HSE06 on r²SCAN+rVV10 geometries gives Hf-doped layered hexagonal AlN with charge-compensating cation vacancies (Hf on 6.25%, vacancies on 2.08% of cation sites), layers held flat (clamped to the wurtzite phase's (0001) plane at +2% biaxial strain, one quasi-random Al44Hf3N48 cell) (remark: this method missed its lab check) a theoretical bandgap energy (counting any defect levels) of 3.98 eV.
DFT-PBEsol gives vacancy-compensated Ca-doped Pca2₁ Hf0.75Zr0.25O2, Ca on 6.25% of cation sites and vacancies on 3.12% of O sites (stress-free, one quasi-random Hf23Zr7Ca2O62 cell) (remark: not checked against measurements) a theoretical bandgap energy (counting any defect levels) of 3.53 eV.
HSE06 on r²SCAN+rVV10 geometries gives wurtzite-structure AlN with 8.33% of its cation sites occupied by Sb (stress-free, one quasi-random Al44Sb4N48 cell) (remark: this method missed its lab check) a theoretical bandgap energy (counting any defect levels) of 1.88 eV.
r²SCAN+rVV10 gives an antiparallel bilayer of CdCl2 on HfSe2 in AbC BaC stacking (sites lettered from the bottom, anions in capitals, strained to a common lattice) (remark: not checked against measurements) a theoretical bandgap energy of 1.00 eV.
DFT (r2SCAN) predicts that Ca-substituted Pbca Hf0.75Zr0.25O2 (antipolar orthorhombic), Ca/(all cations) = 3.12%, compensating O vacancy site fraction = 1.56% (stress-free, one quasi-random Hf23Zr8CaO63 cell) (remark: not checked against measurements) has a theoretical bandgap energy (counting any defect levels) of 4.42 eV.
HSE06 on r²SCAN+rVV10 geometries predicts that non-polar orthorhombic (Pbcn) Hf0.5Zr0.5O2 with Y on 6.25% of the cation sites and W on 3.12% of the cation sites (stress-free, one quasi-random Zr15Hf14Y2WO64 cell) (remark: not checked against measurements) has a theoretical bandgap energy (counting any defect levels) of 4.55 eV.
r²SCAN+rVV10 gives layered hexagonal phase of AlN containing lithium at 4.17% and silicon at 8.33% of the cation sites, constrained to stay flat (stress-free, one quasi-random Al42Si4Li2N48 cell) (remark: the same calculation in HSE06 missed its lab check) a theoretical bandgap energy (counting any defect levels) of 3.85 eV.
DFT-PBEsol gives layered hexagonal (held flat) ZnO with S on 4.17% of the anion sites (stress-free, Zn48O46S2 cell) (remark: the same calculation in HSE06 missed its lab check) a theoretical bandgap energy (counting any defect levels) of 0.74 eV.
DFT (r2SCAN) gives layered hexagonal (held flat) GaN with Be on 8.33% of the cation sites and Si on 8.33% of the cation sites (stress-free, one quasi-random Ga40Be4Si4N48 cell) (remark: the same calculation in HSE06 missed its lab check) a theoretical bandgap energy (counting any defect levels) of 2.02 eV.
DFT (LDA) gives rutile TiO2 with 1 Ti replaced by Pb and 2 interstitial hydrogen in a supercell of 16 formula units (lowest arrangement found, stress-free, space group P1) (remark: not checked against measurements; the rutile cell can't hold a distortion that may lower it) a theoretical bandgap energy of 0.78 eV.
DFT-PBEsol predicts that Eu-substituted Pbca Hf0.5Zr0.5O2 (antipolar orthorhombic), Eu/(all cations) = 6.25%, compensating O vacancy site fraction = 1.56% (stress-free, one quasi-random Hf15Zr15Eu2O63 cell) (remark: not checked against measurements; 4f levels left out) has a theoretical bandgap energy (counting any defect levels) of 3.51 eV.
HSE06 on r²SCAN+rVV10 geometries predicts that monoclinic (P21/c) Hf0.5Zr0.5O2 with Ge on 6.25% of the cation sites and Ce on 6.25% of the cation sites (stress-free, one quasi-random Hf14Zr14Ge2Ce2O64 cell) (remark: not checked against measurements) has a theoretical bandgap energy (counting any defect levels) of 4.26 eV.
HSE06 on r²SCAN+rVV10 geometries gives vacancy-compensated Ba-doped Pca2₁ Hf0.5Zr0.5O2, Ba on 6.25% of cation sites and vacancies on 3.12% of O sites (clamped to the polar phase's (111) plane at 0% biaxial strain, in its own lowest orientation, one quasi-random Hf15Zr15Ba2O62 cell) (remark: not checked against measurements) a theoretical bandgap energy (counting any defect levels) of 5.32 eV.
HSE06 on r²SCAN+rVV10 geometries predicts that polar orthorhombic (Pca21) Hf0.5Zr0.5O2 with Sr on 3.12% of the cation sites and compensating vacancies on 1.56% of the O sites ((001) film at -1% biaxial strain, one quasi-random Zr16Hf15SrO63 cell, uniform polarization reversal with oxygen crossing the cation planes, through Pbcm) has a theoretical bandgap energy (at the transition state) of 4.99 eV.
DFT (r2SCAN) predicts that antipolar orthorhombic (Pbca) HfO2 with Mg on 3.12% of the cation sites and Mo on 3.12% of the cation sites (stress-free, one quasi-random Hf30MgMoO64 cell) (remark: not checked against measurements) has a theoretical bandgap energy (counting any defect levels) of 2.10 eV.
DFT-PBEsol gives layered hexagonal phase of AlN containing magnesium at 8.33% and silicon at 8.33% of the cation sites, constrained to stay flat (clamped to the wurtzite phase's (0001) plane at +1% biaxial strain, one quasi-random Al40Mg4Si4N48 cell) (remark: the same calculation in HSE06 missed its lab check) a theoretical bandgap energy (counting any defect levels) of 3.13 eV.
DFT (LDA) predicts that Be-substituted Pbca ZrO2 (antipolar orthorhombic), Be/(all cations) = 3.12%, compensating O vacancy site fraction = 1.56% (clamped to the polar phase's (111) plane at 0% biaxial strain, in its own lowest orientation, one quasi-random Zr31BeO63 cell) (remark: not checked against measurements) has a theoretical bandgap energy (counting any defect levels) of 3.70 eV.
HSE06 on r²SCAN+rVV10 geometries predicts that La- and Ta-codoped o-Hf0.5Zr0.5O2 (Pca2₁), La at 6.25% and Ta at 6.25% of the cation sublattice ((001) film at -2% biaxial strain, one quasi-random Hf14Zr14La2Ta2O64 cell, uniform polarization reversal with oxygen crossing the cation planes, through Pbcm) has a theoretical bandgap energy (at the transition state) of 5.11 eV.
r²SCAN+rVV10 predicts that a parallel bilayer of MgCl2 in AbC BcA stacking (sites lettered from the bottom, anions in capitals) (remark: not checked against measurements; the conduction edge is a shallow state that may depend on the vacuum's width) has a theoretical bandgap energy of 6.82 eV.
DFT-PBEsol predicts that HfO2 in the centrosymmetric orthorhombic Pbcn structure with yttrium and titanium substituting for 12.5% and 6.25% of the cations, respectively, and charge-balancing vacancies at 3.12% of the oxygen positions (stress-free, one quasi-random Hf26Y4Ti2O62 cell) (remark: not checked against measurements) has a theoretical bandgap energy (counting any defect levels) of 3.36 eV.
DFT-PBEsol gives ZB ZnS containing 25% calcium (cation basis) (stress-free, one quasi-random Zn36Ca12S48 cell) (remark: the same calculation in HSE06 missed its lab check) a theoretical bandgap energy (counting any defect levels) of 2.14 eV.
r²SCAN+rVV10 predicts that cation–anion codoped Pca2₁ ZrO2 (Y on 6.25% of cation sites, Cl on 3.12% of anion sites) (stress-free, one quasi-random Zr30Y2O62Cl2 cell) (remark: not checked against measurements) has a theoretical bandgap energy (counting any defect levels) of 4.29 eV.
HSE06 on r²SCAN+rVV10 geometries gives a bilayer of WSiGeN4 (N-Ge-N-W-N-Si-N from the bottom) on WSi2N4 in AbBcBbA CbBaBbC stacking (sites lettered from the bottom, anions in capitals, strained to a common lattice) (remark: not checked against measurements) a theoretical bandgap energy of 1.94 eV.
HSE06 on r²SCAN+rVV10 geometries predicts that wurtzite Zn0.67Mg0.33O with indium substituted on 12.5% of cation sites and a compensating cation-vacancy concentration of 6.25% of cation sites (stress-free, one quasi-random Zn23Mg16In6O48 cell, lowest unconstrained path found for polarization reversal in 48 formula units) has a theoretical bandgap energy (at the transition state) of 2.81 eV.
DFT (LDA) gives layered hexagonal phase of GaN containing lithium at 8.33% and phosphorus at 8.33% of the cation sites, constrained to stay flat (stress-free, one quasi-random Ga40Li4P4N48 cell) (remark: the same calculation in HSE06 missed its lab check) a theoretical bandgap energy (counting any defect levels) of 1.21 eV.
HSE06 on r²SCAN+rVV10 geometries gives wz-AlN:Zn,Ti with 16.7% Zn and 16.7% Ti as percentages of all cation sites ((0001) film at 0% biaxial strain, one quasi-random Al32Zn8Ti8N48 cell, lowest unconstrained path found for polarization reversal in 48 formula units) a theoretical bandgap energy (at the transition state) of 2.33 eV.
hybrid DFT (HSE06) predicts that polar orthorhombic (Pca21) HfO2 with Al on 3.12% of the cation sites, Sc on 3.12% of the cation sites and compensating vacancies on 1.56% of the O sites (stress-free, one quasi-random Hf30AlScO63 cell) (remark: not checked against measurements) has a theoretical bandgap energy (counting any defect levels) of 5.42 eV.
HSE06 on r²SCAN+rVV10 geometries gives the polar Pca2₁ phase of HfO2 with 12.5 cat.% Ti ((001) film at -2% biaxial strain, one quasi-random Hf28Ti4O64 cell, lowest unconstrained path found for polarization reversal in 32 formula units) a theoretical bandgap energy (at the transition state) of 4.66 eV.
HSE06 on r²SCAN+rVV10 geometries predicts that the antipolar Pbca polymorph of ZrO2 co-substituted with lanthanum (3.12% of metal sites) and scandium (3.12% of metal sites) and compensated by oxygen vacancies (1.56% of oxygen sites) (stress-free, one quasi-random Zr30LaScO63 cell) (remark: not checked against measurements) has a theoretical bandgap energy (counting any defect levels) of 5.03 eV.
DFT-PBEsol predicts that Ga-doped layered hexagonal Zn0.67Mg0.33O with charge-compensating cation vacancies (Ga on 8.33%, vacancies on 4.17% of cation sites), layers held flat (stress-free, one quasi-random Zn26Mg16Ga4O48 cell) (remark: the same calculation in HSE06 missed its lab check) has a theoretical bandgap energy (counting any defect levels) of 1.45 eV.
HSE06 on r²SCAN+rVV10 geometries predicts that vacancy-compensated Tb-doped Pca2₁ HfO2, Tb on 12.5% of cation sites and vacancies on 3.12% of O sites (stress-free, one quasi-random Hf28Tb4O62 cell, uniform polarization reversal through the tetragonal structure) (remark: 4f levels left out) has a theoretical bandgap energy (at the transition state) of 5.59 eV.
hybrid DFT (HSE06) predicts that wurtzite GaN with Nd on 33.3% of the cation sites (stress-free, one quasi-random Ga32Nd16N48 cell) (remark: this method missed its lab check; 4f levels left out) has a theoretical bandgap energy (counting any defect levels) of 2.55 eV.